Computed values

Zn2SSe (I-42m)
functional: Stillinger-Weber (force field)
relative energy taking the P-4m2 atomic ordering with 33% unlike-species pairs as zero: 1.276 meV atom⁻¹